DFT results

r2SCAN meta-GGA gives AlTa3N4 (10-10) (space group No. 194) a surface energy σ of 2.7 J m⁻².
r²SCAN+rVV10 gives Ra2RuH6 (110) (space group No. 225) a surface energy σ of 0.7 J m⁻².
r2SCAN meta-GGA gives In3AsSe3 (001) (space group No. 8) (remark: perhaps lowered by a distortion) a surface energy σ of 0.4 J m⁻².
r2SCAN meta-GGA predicts that the (100) surface of K2Pd6Si (space group Fm-3m) has a surface energy σ of 0.8 J m⁻².
r²SCAN+rVV10 gives Rh2RuS4 (13-1) (space group No. 12) a surface energy σ of 1.1 J m⁻².
r²SCAN+rVV10 predicts that Na3Ba4AgTe4F4 (100) (space group No. 111) has a surface energy σ of 0.7 J m⁻².
r2SCAN meta-GGA gives Nb5CoGa2 (100) (space group No. 140) a surface energy σ of 2.2 J m⁻².
r2SCAN meta-GGA predicts that α-titanium monoxide (010) has a surface energy σ of 1.4 J m⁻².
r2SCAN meta-GGA predicts that the (210) surface of ZnGa2SnN4 (space group Pmn21) has a surface energy σ of 1.7 J m⁻².
r²SCAN+rVV10 predicts that BeGa2Se4 (103) (space group No. 82) has a surface energy σ of 0.7 J m⁻².
r²SCAN+rVV10 predicts that the (01-12) surface of Y2RuTe2 (space group P-3m1) (remark: perhaps lowered by a distortion) has a surface energy σ of 0.4 J m⁻².
r2SCAN meta-GGA predicts that the (11-1) surface of NaCdAlP2 (space group P2/m) has a surface energy σ of 0.5 J m⁻².
DFT (PBEsol) gives Ge3Se5 (0001) (space group No. 164) a surface energy σ of 0.1 J m⁻².
r2SCAN meta-GGA predicts that the (10-3) surface of Y4Hf5N10 (space group P2/m) has a surface energy σ of 1.6 J m⁻².
r2SCAN meta-GGA gives Hf3Ti3C2N3 (1-11) (space group No. 1) a surface energy σ of 1.9 J m⁻².
r²SCAN+rVV10 predicts that Al5As3S3 (30-4) (space group No. 4) (remark: perhaps lowered by a distortion) has a surface energy σ of 0.8 J m⁻².
r2SCAN meta-GGA predicts that NaSr5Mn6O18 (100) (space group No. 36) has a surface energy σ of 1.0 J m⁻².
r2SCAN meta-GGA gives Li7Ti16N24 (010) (space group No. 65) a surface energy σ of 1.1 J m⁻².
r²SCAN+U predicts that MgMnHfO4 (110) (space group No. 91) has a surface energy σ of 1.3 J m⁻².
r²SCAN+rVV10 gives the (10-10) surface of Al3IrTe6 (space group P-31c) (remark: may be polar) a surface energy σ of 0.3 J m⁻².
r2SCAN meta-GGA gives Nb9B2N8 (10-10) (space group No. 187) a surface energy σ of 2.8 J m⁻².
r2SCAN meta-GGA predicts that Hf4Ge3 (310) (space group No. 220) has a surface energy σ of 1.8 J m⁻².
r2SCAN meta-GGA gives BaLa2NiS2 (12-32) (space group No. 164) (no spin) a surface energy σ of 0.7 J m⁻².
r2SCAN meta-GGA gives CaGa2Si2 (01-11) (space group No. 164) a surface energy σ of 0.6 J m⁻².